{"compound": "WCo3Al2", "space_group": "P4/mmm", "system": "(101) facet, 5.3 Å thick layer", "method": "hybrid DFT (HSE06)", "WF [eV]": 3.99}
{"compound": "LiNbO3-type zinc metatitanate", "system": "calcium substitutional on titanium, on 1 of 8 sublattice sites", "method": "vdW-DF2", "total magnetic moment per cell [Bohr magnetons]": 1.999, "maximum local spin moment [Bohr magnetons]": 0.159}